compound & space group & theory & result \\
\hline
Na2Sc3Cl8 & Cm, No. 8 & HSE06 & largest absolute integrated magnetization in any Sc atomic sphere 0.59 Bohr magnetons \\
NaMn(SO4)2 & C2/m, No. 12 & HSE06 & largest absolute integrated magnetization in any Mn atomic sphere 3.32 Bohr magnetons \\
Ag2NiPdO4 & P2/m, No. 10 & HSE06 & largest absolute integrated magnetization in any Ni atomic sphere 1.70 Bohr magnetons \\
Bi2CoRhO6 & P2_1/c, No. 14 & HSE06 & largest absolute integrated magnetization in any Co atomic sphere 2.58 Bohr magnetons; largest absolute integrated magnetization in any Rh atomic sphere 0.43 Bohr magnetons \\
Fe2Ti3P6O24Te & P1, No. 1 & HSE06 & largest absolute integrated magnetization in any Fe atomic sphere 3.54 Bohr magnetons; largest absolute integrated magnetization in any Ti atomic sphere 0.70 Bohr magnetons \\
Ag3F4 & P63/m & HSE06 & largest absolute integrated magnetization in any Ag atomic sphere 0.22 Bohr magnetons; largest absolute integrated magnetization in any F atomic sphere 0.12 Bohr magnetons \\
Ca2FeWO6 & P1, No. 1 & HSE06 & largest absolute integrated magnetization in any Fe atomic sphere 3.43 Bohr magnetons \\
attakolite (CaMnAl4SiO3(PO4)3(OH)5) & - & HSE06 & largest absolute integrated magnetization in any Mn atomic sphere 4.23 Bohr magnetons \\